Simulation summary

crystal	symmetry	system	functional	remark	result
Ga3 Mg2 Pd2	C2/m, no. 12	-	r2SCAN meta-GGA	-	median phonon energy weighted by contribution to the resistivity at 77 K 11 meV
Si	Ia-3	-	r²SCAN + SOC	The undoped crystal's own electrons and holes change the coefficient by 10 μV/K or more up to 10²⁰ per cm³ at 300 K, up to 10²⁰ at 600 K and up to 10²⁰ at 900 K, and the second set's often at heavier doping and lower temperature too. Those values, of which some even have their sign reversed, hang on the overlap, and on giving electrons and holes the same relaxation time. r2SCAN can close a real gap. HSE06 gives these bands no gap	S (undoped, 300 K) -21 uV/K; S (undoped, 600 K) -4 uV/K; S (undoped, 900 K) -18 uV/K
Ba3AlP3	Cmce	electrons	r²SCAN + SOC	The undoped crystal's own electrons and holes change the coefficient by 10 μV/K or more up to 10¹⁸ per cm³ at 900 K, and the second set's often at heavier doping and lower temperature too. Those values hang on the gap, and on giving electrons and holes the same relaxation time. r2SCAN usually makes a gap too narrow. HSE06 gives these bands a gap of 1.31 eV	thermoelectric power (TEP) at 300 K with doping of 1e+18 per cubic centimetre -466 uV/K; thermoelectric power (TEP) at 300 K with doping of 1e+19 per cubic centimetre -271 uV/K; thermoelectric power (TEP) at 300 K with doping of 1e+20 per cubic centimetre -105 uV/K; thermoelectric power (TEP) at 300 K with doping of 1e+21 per cubic centimetre -27 uV/K
Cu2ZnSiSe2S2	Fmm2	-	r2SCAN meta-GGA	signs depend on the cell's orientation	nonlinear optical coefficient d32 15.8 pm/V; nonlinear optical coefficient d33 12.6 pm/V; nonlinear optical coefficient d31 -4.80 pm/V
Gd3 O24 Y13	C2, no. 5	temperature: 300 K	r2SCAN meta-GGA	-	Λ_median of heat-carrying phonons 140 nm; median vg (heat carriers) 3.2 km/s; τ_median of heat-conducting phonons 32 ps
TiCu3	Pmmn	at 600 K	r2SCAN meta-GGA	-	Λ_median of heat-carrying phonons 6.1 nm; median vg (heat carriers) 2.7 km/s; τ_median of heat-conducting phonons 2.1 ps
thallium(I) iodate	R3m, no. 160	-	r2SCAN meta-GGA	-	nonpolar reference energy per atom above the polar state 286 meV/atom
Ba2 Mn3 O2 Sb2	I4/mmm, no. 139	-	r2SCAN meta-GGA	-	volume per atom 22 A^3/atom
B2 Nb3	P4/mbm, no. 127	temperature: 300 K	r2SCAN meta-GGA	-	Λ_median of heat-carrying phonons 260 nm; median vg (heat carriers) 3.4 km/s; τ_median of heat-conducting phonons 79 ps
Ge1 Ir1 P1	Pmn21, no. 31	-	r²SCAN + SOC	The undoped crystal's own electrons and holes change the coefficient by 10 μV/K or more up to 10¹⁸ per cm³ at 300 K, up to 10¹⁹ at 600 K and up to 10²⁰ at 900 K, and the second set's often at heavier doping and lower temperature too. Those values hang on the gap, and on giving electrons and holes the same relaxation time. r2SCAN usually makes a gap too narrow. HSE06 gives these bands a gap of 0.45 eV	intrinsic a-axis conductivity per unit relaxation time (σa/τ) at T = 300 K 0.065 ×10¹⁸ per Ω m s; intrinsic a-axis conductivity per unit relaxation time (σa/τ) at T = 600 K 0.85 ×10¹⁸ per Ω m s; intrinsic a-axis conductivity per unit relaxation time (σa/τ) at T = 900 K 3.1 ×10¹⁸ per Ω m s; relaxation-time-normalized electrical conductivity of the undoped crystal parallel to the b axis at 300 K 0.079 ×10¹⁸ per Ω m s; relaxation-time-normalized electrical conductivity of the undoped crystal parallel to the b axis at 600 K 1.1 ×10¹⁸ per Ω m s; relaxation-time-normalized electrical conductivity of the undoped crystal parallel to the b axis at 900 K 4.1 ×10¹⁸ per Ω m s
alpha-Ni2P2O7	P21/c	-	r²SCAN+U	-	volume per atom 11 A^3/atom
Bi1 Fe2 In1 O6	R3, no. 146	temperature: 300 K	r²SCAN+U	-	lattice thermal conductivity 4.5 W m⁻¹ K⁻¹; lattice thermal conductivity κl in the absence of isotopic disorder 4.5 W m⁻¹ K⁻¹; phonon thermal conductivity for a grain size of 100 nm 2.7 W m⁻¹ K⁻¹; lattice thermal diffusivity 1.6 mm²/s; isochoric volumetric heat capacity 2.83 MJ/(m³ K); heat-capacity-weighted anharmonic linewidth-to-frequency ratio in percent 3.3